1. Nb2TiVO8 in Pmmm, no. 47: r²SCAN cell volume per atom 11.1 Å^3/atom
2. HgMg2S2Se in Imm2, no. 44: PW91 heat of formation -1.06 eV/atom